Q: What does r2SCAN (VASP) give for Ga_In at the ISF on the (111) plane in As1 In1 [F-43m] (q = 0) (remark: not checked against measurements)?
A: The segregation energy (on the site nearest the fault plane, negative if bound) is 0.020 eV and the segregation energy (on the lowest site near the fault, negative if bound) is 0.002 eV.

Task: estimate the r2SCAN+rVV10 result for bis(cyclopentadienyl)ruthenium adsorbed on a full inhibitor layer of 3-hexyne (bound by hexyne → C6H9* + ½ H2; 2.7 per nm²), less one molecule per cell, on bare (111) face of copper (1.48 nm² periodic slab model) (remark: not checked against measurements).
Answer: molecular adsorption energy (negative if bound) -0.90 eV

Q: What does r2SCAN+rVV10 give for the etch step (*O)SiF3 + MeOH(g) → *OH + SiF3(OCH3)(g) (MeOH breaking the last Si-O back bond; once the site has reacted with 2 HF) on SiO2(101) surface in the α-cristobalite phase with a silanol number of 4.9 OH/nm² (single silanols) (lateral cell size: 1.63 nm²) (remark: the saddle covers only a later part of the step)?
A: The change in the cell's outward dipole (at the transition state, from the surface before the step) is -0.27 e Å.

Task: estimate the optB88-vdW//rev-vdW-DF2 result for the elementary step CH3C(CH3)N* + * → CH3C(CH2)N* + H* on W(110) (remark: not checked against measurements).
Answer: reaction energy (each species adsorbed separately) -0.58 eV

Q: What does harmonic transition-state theory on rev-vdW-DF2 give for the reaction CH3C(CH2)N* + O* → CH3C(CH)N* + OH* on Mo(111) (remark: this method missed its lab check on barriers)?
A: The log10 of the forward rate constant in s⁻¹ (200 °C, per site at unit coverages) is 4.5, the log10 of the forward rate constant in s⁻¹ (300 °C, per site at unit coverages) is 6.0, the log10 of the forward rate constant in s⁻¹ (400 °C, per site at unit coverages) is 7.0 and the log10 of the backward rate constant in s⁻¹ (300 °C, per site at unit coverages) is 5.5.

Q: What does DFT (r2SCAN) give for B-for-Ta substitution in amorphous Ta36Si14N50 (sample mean, one value per site) (remark: not checked against measurements; a learned potential made the glass; some hops differ from the host atom's; only 1 site gave a value; sites were chosen for an easy hop of the host's atom)?
A: The binding energy to a neighbouring Ta vacancy (positive if they attract) is -0.02 eV and the activation energy of the vacancy hop relative to Ta's own (barrier difference less binding) is -0.28 eV.

Task: estimate the rev-vdW-DF2//r2SCAN+rVV10 result for the reaction O-H* + HfCp(NMe2)3 → O-Hf(C5H5)(NMe2)2* + HNMe2 (HfCp(NMe2)3 = (cyclopentadienyl)tris(dimethylamido)hafnium) on a-Si2N2O (NH2: 1.7 nm⁻², OH: 3.4 nm⁻², NH: 3.4 nm⁻²) (1.18 nm² periodic slab model) (remark: r2SCAN+rVV10 missed its lab check on barriers; its edge-sharing tetrahedra may be unusually reactive; one patch of a glass that a learned potential made; the slab has a lower form).
Answer: activation barrier (from the adsorbed state) 0.08 eV and transition-state energy (relative to the separated reactants) -0.79 eV

Task: estimate the rev-vdW-DF2//r2SCAN+rVV10 result for the reaction Al(HCOO)3* → Al vacancy + Al(HCOO)3(g) at a top Al atom (originally bonded to 2 O and 2 F) on amorphous Al2O3 with 7.2 F per nm² (1.11 nm² cell) (remark: not checked against measurements; one patch of a glass that a learned potential made; the surface is metastable, as it has a lower form).
Answer: desorption energy of the etch product 3.06 eV

Task: estimate the ωB97M-V//r2SCAN+rVV10 result for adsorbed O2 on 4H-SiC(0001):OH with every surface Si site bearing one OH (1.02 intact molecules per nm²) (remark: not checked against measurements; an idealized termination).
Answer: adsorption energy (negative if bound) -0.12 eV

Task: estimate the harmonic transition-state theory on RPBE//rev-vdW-DF2 result for the elementary step P2_ads → 2 P_ads at the Si-terminated NbSi2(10-12) surface.
Answer: log10 of the backward rate constant in s⁻¹ (300 °C, per site at unit coverages) 4.3

Task: estimate the rev-vdW-DF2 on r2SCAN+rVV10 geometries result for the reaction Si-O + H2O → Si-OH + H-O of one molecule with one Si-O bond in La2Si2O7 in the amorphous state (for cleavage of an individual 1.61 Å Si–O bond chosen for a low-lying transition state, target Si bearing 4 O, departing O shared by 1 Si and 2 La at 115° and 144° to that bond) (remark: the same calculation in r2SCAN+rVV10 missed its lab check on reaction energies; a learned potential made the glass; other bonds change too; the search is unsure in glasses with a metal; the attacked bond doesn't fully break).
Answer: reaction energy (from the free gas and the empty glass, negative if favourable) -0.02 eV

Q: What does ωB97M-V//ωB97X-D3(BJ) give for the gas-phase dissociation WF5⁻ → WF4⁻ + F (remark: not checked against measurements)?
A: The dissociation energy at 0 K is 4.90 eV.

Q: What does LAK on r2SCAN geometries give for an In atom (bonded to 5 O at 2.07 to 2.22 Å) in amorphous In-Zn-O with In:Zn = 1:3 (quenched structure 1, no defects) (remark: such values missed their lab check, which had only other elements; a learned potential made the glass)?
A: The quadrupole coupling C_Q of ¹¹⁵In is -151 MHz.

Task: estimate the HSE06-D3(BJ)//r2SCAN+rVV10 result for the reaction In(hfac)* + F* + Hhfac(g) → In(hfac)2* + HF(g) at a top In atom (originally bonded to 6 F) on InF3(01-12) surface (in-plane supercell area: 1.17 nm2) (remark: not checked against measurements; a state may be metastable; crowded by its periodic images).
Answer: reaction energy of the ligand's uptake 0.61 eV

Task: estimate the transition-state theory on r2SCAN-D4//PBE0-D3(BJ) result for the gas-phase reaction Ga(Me-amd) + H2O → Ga(OH) + HMe-amd (Me-amd: N,N'-dimethylacetamidinato) (remark: not checked against measurements; the saddle lies below the separated products; the reactants first form a complex; the barrier from the reactants' complex may be much higher).
Answer: log10 of the rate per molecule in s⁻¹ under 100 Pa of the co-reactant (200 °C) 4.6, log10 of the rate per molecule in s⁻¹ under 100 Pa of the co-reactant (300 °C) 4.1 and log10 of the rate per molecule in s⁻¹ under 100 Pa of the co-reactant (400 °C) 3.8

Task: estimate the CCSD(T)//ωB97X-D3(BJ) result for the gas-phase dissociative ionization e⁻ + Zn(allyl)Me → Zn(allyl)⁺ + CH3 + 2 e⁻ (remark: not checked against measurements).
Answer: thermochemical threshold energy at 0 K 10.08 eV